Computed values

At the r2SCAN+rVV10 level, NdKTe2 (space group R-3m) shows a volumetric mass density of 4.92 g/cm3 and an energy above the convex hull of competing phases of -135 meV atom⁻¹.
According to r2SCAN meta-GGA, SnZr2H3 (space group P4/nmm) has a volumetric mass density of 6.33 g/cm3, a crystal binding energy relative to isolated atoms of 4.09 eV atom⁻¹ and a DOS at the Fermi level of 0.361 per eV per atom.
At the r2SCAN+rVV10 level, AlBe2CuTe4 (space group I-42m) shows a volumetric mass density of 5.20 g/cm3, an energy above the convex hull of competing phases of 17 meV atom⁻¹ and a crystal binding energy relative to isolated atoms of 3.62 eV atom⁻¹.
According to r2SCAN meta-GGA, V4RuRh2Pt (space group Pm) has a volumetric mass density of 10.76 g/cm3, an energy above the convex hull of competing phases of 37 meV atom⁻¹, a crystal binding energy relative to isolated atoms of 5.63 eV atom⁻¹ and a DOS at the Fermi level of 0.48 per eV per atom.
According to r2SCAN meta-GGA, Ir2ScB2 (space group Fddd) has a volumetric mass density of 10.86 g/cm3, an energy above the convex hull of competing phases of 95 meV atom⁻¹, a crystal binding energy relative to isolated atoms of 6.85 eV atom⁻¹ and a DOS at the Fermi level of 0.51 per eV per atom.
At the DFT (PBE) level, BaLu9 (space group P-6m2) shows a volumetric mass density of 9.20 g/cm3, an energy above the convex hull of competing phases of 81 meV atom⁻¹, a crystal binding energy relative to isolated atoms of 3.86 eV atom⁻¹ and a DOS at the Fermi level of 1.66 per eV per atom.
According to r2SCAN meta-GGA, YBi2O4Br (space group P4/mmm) has a volumetric mass density of 7.74 g/cm3, an energy above the convex hull of competing phases of -72 meV atom⁻¹ and a crystal binding energy relative to isolated atoms of 4.83 eV atom⁻¹.
According to r2SCAN+rVV10, Au2La (space group Imma) (NM calculation) has a volumetric mass density of 12.53 g/cm3, a crystal binding energy relative to isolated atoms of 4.81 eV atom⁻¹ and a DOS at the Fermi level of 0.767 per eV per atom.